Simulation summary

Q: What does DD-PBE0 on HSE06 geometries give for Va_Si in 4H-CSi (polytype: 4H, site: Si (k), charge: -3, electron spin: 1/2, symmetry: ~Cs)?
A: The net spin on all the C atoms is 0.95 electrons and the net spin on all the Si atoms is 0.05 electrons.